DFT results

cubic ZrTc$_{2}$Zn (No. 225), (210) slab
functional: r2SCAN+rVV10
remark: perhaps lowered by a distortion
surface energy γ: 1.8 J m-2

trigonal Ni$_{2}$Cr$_{2}$Ti$_{2}$O$_{9}$ (No. 165), (01$\bar{1}$3) slab
functional: r2SCAN+U
remark: may be polar
surface energy γ: 1.6 J m-2

hexagonal TaAu$_{2}$ (No. 191), (10$\bar{1}$1) slab
functional: r2SCAN+rVV10
surface energy γ: 2.1 J m-2

orthorhombic CsAgCdTeSe (No. 62), (210) slab
functional: r2SCAN+rVV10
surface energy γ: 0.4 J m-2

tetragonal pentamolybdenum trisilicide (No. 140), (110) slab
functional: r2SCAN
surface energy γ: 2.5 J m-2

hexagonal Li$_{2}$Ag (No. 191), (20$\bar{2}$1) slab
functional: PBEsol
surface energy γ: 0.7 J m-2

Y2InBi3 (P-3m1), (01-13) surface
functional: r2SCAN
remark: perhaps lowered by a distortion
surface energy γ: 0.4 J m-2

hexagonal Rh$_{3}$PbSn$_{2}$ (No. 189), (0001) slab
functional: r2SCAN
surface energy γ: 1.3 J m-2

monoclinic ordered PbSn$_{0.5}$Ge$_{0.5}$Te$_{2}$ (No. 8), (010) slab
functional: r2SCAN+rVV10
surface energy γ: 0.4 J m-2

rhombohedral Y$_{4}$NiRh$_{3}$BiTe$_{3}$ (No. 160), (11$\bar{2}$0) slab, treated as non-magnetic
functional: r2SCAN+rVV10
surface energy γ: 1.5 J m-2

rhombohedral La$_{3}$Cu$_{3}$BiAs$_{3}$ (No. 161), (13$\bar{4}$1) slab
functional: r2SCAN
remark: may be polar
surface energy γ: 0.9 J m-2

rhombohedral Ca$_{5}$Sm$_{2}$Rh (No. 166), (0001) slab
functional: r2SCAN
surface energy γ: 0.5 J m-2

orthorhombic Re$_{2}$RhB (No. 63), (010) slab
functional: r2SCAN
surface energy γ: 2.6 J m-2

Pt8Si3B (Cm), (11-2) surface
functional: r2SCAN
surface energy γ: 1.5 J m-2

ferroelectric LN, (11$\bar{2}$3) slab
functional: r2SCAN
surface energy γ: 1.2 J m-2

monoclinic Sb$_{4}$O$_{5}$Cl$_{2}$ (No. 14), (100) slab
functional: r2SCAN+rVV10
surface energy γ: 0.3 J m-2